formula & symmetry & case & theory & remark & result \\
\hline
Ge$_2$Bi$_2$Te$_5$ & Cm, #8 & -2.4% biaxial strain in (001), no Poisson relaxation & DFT (PBEsol) & - & mean distance to the nearest neighbour 2.859 Å; shortest distance from Ge to its first shell of neighbours 2.743 Å; longest distance from Ge to its first shell of neighbours 3.213 Å \\
AgCu$_7$O$_4$ & P2/m, #10 & - & r2SCAN+rVV10 & - & formation energy -0.48 eV per atom \\
Pb$_2$TiZrO$_6$ & P4/mmm, #123 & - & rSCAN & doubtful & mean electron effective mass 0.81 electron masses \\
trigonal ReMo$_{2}$S$_{6}$ & No. 156 & under an applied pressure of 2 GPa & DFT (PBE) & - & density of states within about 0.2 eV of the Fermi level 0.415 states/eV per atom \\